Formula & Space group & Case & Functional & Result \\
\hline
ThTi2O6 & C2/c & Mn substituting for Ti, 1 in 8 & r2SCAN & lattice constant a 10.84 Å; lattice constant b 8.566 Å; lattice constant c 5.178 Å; mean distance from the doped site to its 6 nearest neighbours 1.899 Å; change in volume per atom -0.629 % \\
Mo1 S3 Se1 W1 & P3m1, #156 & - & PBE+D3(BJ) & lattice constant a 3.182 Å; lattice constant c 12.24 Å \\
Mo1 S8 Ta1 W2 & Pmm2, #25 & niobium-for-tungsten substitution (site 1 of 2), 25% Nb doping & r2SCAN+D3(BJ) & lattice constant a 3.237 Å; lattice constant b 12.19 Å; lattice constant c 5.608 Å; mean distance from the doped site to its 6 nearest neighbours 2.446 Å; change in volume per atom 1.040 % \\
tungsten digermanide & I4/mmm, #139 & gallium-for-germanium substitution, on 1 of 18 sublattice sites & PBE & lattice constant a 3.343 Å; lattice constant c 8.291 Å; mean distance from the doped site to its 10 nearest neighbours 2.749 Å; change in volume per atom -0.120 % \\
GeSi3O8 & C2/m & - & LDA & lattice constant a 8.420 Å; lattice constant b 5.451 Å; lattice constant c 4.222 Å \\
Ge1 Mg2 N4 Si1 & P2$_1$, #4 & antimony-for-silicon substitution, on 1 of 4 sublattice sites & PBEsol & lattice constant a 5.500 Å; lattice constant b 5.164 Å; lattice constant c 6.574 Å; mean distance from the doped site to its 4 nearest neighbours 2.075 Å; change in volume per atom 4.260 % \\
Ga2 In2 S1 Se3 & P3m1, #156 & mercury-for-gallium substitution (next to 1 Ga and 3 Se), on 1 of 8 sublattice sites & PBE+D3(BJ) & lattice constant a 3.883 Å; lattice constant c 16.12 Å; mean distance from the doped site to its 4 nearest neighbours 2.635 Å; change in volume per atom 0.209 % \\
As1 B3 P2 & Imm2, #44 & tellurium-for-arsenic substitution, on 1 of 5 sublattice sites & r2SCAN & lattice constant a 3.276 Å; lattice constant b 9.887 Å; lattice constant c 4.642 Å; mean distance from the doped site to its 4 nearest neighbours 2.219 Å; change in volume per atom 1.985 % \\
Pd1 Pt1 S2 Se1 Te1 & - & sheet & PBEsol & lattice constant a 5.563 Å; lattice constant b 5.687 Å; mean distance to the nearest neighbour 2.321 Å; height between the outermost atoms 1.909 Å; mean distance from Se to its 3 nearest neighbours 2.477 Å; mean distance from Te to its 3 nearest neighbours 2.548 Å \\
Bi4 Sb2 Te9 & Cm, #8 & - & PBE+D3(BJ) & lattice constant a 22.60 Å; lattice constant b 4.347 Å; lattice constant c 10.37 Å; density 7.484 g/cm³; mean distance to the nearest neighbour 3.065 Å; β of the conventional cell 104.0 ° \\
platinum disulfide & - & sheet & PBEsol & lattice constant a 3.534 Å; mean distance to the nearest neighbour 2.378 Å; height between the outermost atoms 2.442 Å; mean distance from S to its 3 nearest neighbours 2.378 Å \\
Bi1 La2 Sb1 & R$\bar{3}$m, #166 & - & PBEsol & lattice constant a 4.597 Å; lattice constant c 22.52 Å \\
In2 P1 Sb1 & P3m1, #156 & tellurium-for-antimony substitution, biaxial ε$_∥$ = +0.5% on (0001), doping level 1/9 & LDA & lattice constant a 4.351 Å; lattice constant c 7.136 Å; mean distance from the doped site to its 4 nearest neighbours 2.854 Å; change in volume per atom -0.034 % \\
Al3 As4 Ga1 & P$\bar{4}$m2, #115 & tin-for-gallium substitution, on 1 of 4 sublattice sites & PBE & lattice constant a 4.097 Å; lattice constant c 11.53 Å; mean distance from the doped site to its 4 nearest neighbours 2.693 Å; change in volume per atom 2.088 % \\
chromium(III) oxychloride & - & sheet & LDA & lattice constant a 3.123 Å; lattice constant b 3.789 Å; height between the outermost atoms 5.005 Å \\
Al1 N6 Sc5 & C2/m, #12 & - & LDA & lattice constant a 10.25 Å; lattice constant b 3.095 Å; lattice constant c 8.786 Å \\